Crystal; Space group; Functional; Bulk modulus [GPa]
Lu₈CoGe₃O₂₀; P1; DFT-r2SCAN; 84
La₄Pt₃Ga; Pmm2; DFT-r2SCAN; 77
Y₂W₂O₇; R3m; DFT-r2SCAN; 181
Sc₇Pt₂S₂; C2/m; DFT-r2SCAN; 83